Simulation summary

At the rev-vdW-DF2 level, the Ru(CH₂CHCCH₂) adsorbate on Ru(101̄5) shows a shortest Ru(adsorbate)–Ru(surface) bond length of 2.49 Å, a shortest C–Ru bond length between adsorbate and surface of 2.06 Å, a max. C-C bond length (adsorbate) of 1.46 Å and a longest Ru-C bond length in the adsorbate of 2.52 Å.